Computed values

Nd(SO4)(OH) (P21/c), N on O's site, site 4e at 0.2 0.07 0.95, in the growth that favours it most by r2SCAN with HSE06 band edges -> formation energy in the +2 charge state with the Fermi level at the valence band maximum -0.11 eV
Fe₂Pt₉Ga (No. 123) by r²SCAN -> electric field gradient Vzz at Fe -0.54 ×10²¹ V/m²
CsCoRhSe3 (P21/m) by r²SCAN (remark: With all its spins parallel, the crystal lies 69 meV per spin above this order in r2SCAN+rVV10, which is far more than in the model. So its spins don't follow the model, and none of these values can be relied on) -> ΘCW -64 K
Na₃MoO₃F₃ (No. 146) by r²SCAN -> rms displacement of F along c at 298 K 0.114 Å, r.m.s. amplitude of thermal vibration of F transverse to the c-axis at T = 298 K 0.115 Å